Computed values

GaBN2 (R3m)
functional: r2SCAN meta-GGA
lowest ω$_{opt}$(Γ) (< 0 if imaginary): 271.4 cm-1

GeSi (P3m1)
functional: Tersoff (force field)
lowest ω$_{opt}$(Γ) (< 0 if imaginary): 86.00 cm-1

MoRu$_{6}$W (P$\bar{6}$m2)
functional: DFT (PBEsol)
lowest ω$_{opt}$(Γ) (< 0 if imaginary): 112.0 cm-1

Mg$_{2}$SSe (P$\bar{4}$m2), (001) biaxial strain, ε$_{∥}$ = +3.6%, ε$_{⊥}$ = 0
functional: DFT (PBE)
lowest ω$_{opt}$(Γ) (< 0 if imaginary): 113.3 cm-1
ε$_{∞}$ (isotropic average): 4.366
static refractive index n(0) averaged over directions: 2.089
optical birefringence (extraordinary minus ordinary): -0.005

MoSi$_{6}$W$_{2}$ (C222)
functional: r2SCAN meta-GGA
lowest ω$_{opt}$(Γ) (< 0 if imaginary): 162.1 cm-1

B1 ClLi, uniaxial [111] strain of +1%
functional: PET-MAD-S 1.6 (machine-learned potential)
lowest ω$_{opt}$(Γ) (< 0 if imaginary): 184.6 cm-1

CdHgTe$_{2}$ (P3m1), at 1 GPa
functional: MACE-MPA-0+D3(BJ) (machine-learned potential)
lowest ω$_{opt}$(Γ) (< 0 if imaginary): 20.36 cm-1

FeSe, atomically thin sheet, in-plane strain: -1.6%, biaxial
functional: DFT (PBE)
remark: doubtful
lowest ω$_{opt}$(Γ) (< 0 if imaginary): 141.6 cm-1

cubic LaAlO3 (Pm-3m)
functional: DFT (PBEsol)
lowest ω$_{opt}$(Γ) (< 0 if imaginary): 150.9 cm-1

Mn2CO (R-3m, No. 166)
functional: PET-OMat-S (machine-learned potential)
lowest ω$_{opt}$(Γ) (< 0 if imaginary): 168.3 cm-1

Hg$_{2}$S$_{2}$SeZn (I$\bar{4}$m2)
functional: PET-OMAD-S (machine-learned potential)
lowest ω$_{opt}$(Γ) (< 0 if imaginary): 18.01 cm-1

CrW$_{7}$ (C2/m)
functional: GFN1-xTB (tight binding)
lowest ω$_{opt}$(Γ) (< 0 if imaginary): 99.15 cm-1